According to r2SCAN+rVV10, a Cl atom (bonded to 3 Co of the surface) of reacted SiHCl3 (split into Cl2Si (on Co), H (on Co) and Cl (on Co)) on bare Co(0001) slab (coverage 1.19 per nm²) (remark: other products may be lower) has a distance from Cl to the nearest surface Co atom of 2.28 Å, a maximum bond length r<sub>max</sub>(Cl–Co_surf) of 2.40 Å and a z coordinate relative to the highest non-hydrogen atom of the slab without adsorbate of 1.9 Å.